DFT results

r²SCAN predicts that (H3O)CoBr3 (P2_1) has a site magnetic moment (max.) of 2.47 μ_B, a magnetic polarization J of 0.00 T and an energy of the lowest non-ferromagnetic order relative to the ferromagnetic state of -17 meV per magnetic atom.
r²SCAN gives Cs2CuBeF6 (Pc) (remark: the magnetic order is undecided) a site magnetic moment (max.) of 0.75 μ_B, a magnetic polarization J of 0.06 T and an energy of the lowest non-ferromagnetic order relative to the ferromagnetic state of 0.0 meV per magnetic atom.
HSE06 gives Rb13Fe4O17 (P1) a site magnetic moment (max.) of 2.25 μ_B, a magnetic polarization J of 0.08 T and an energy of the lowest non-ferromagnetic order relative to the ferromagnetic state of -3 meV per magnetic atom.
r2SCAN+U gives CaFeO2Cl (P21/m) a site magnetic moment (max.) of 3.96 μ_B, a magnetic polarization J of 0.00 T and an energy of the lowest non-ferromagnetic order relative to the ferromagnetic state of -2 meV per magnetic atom.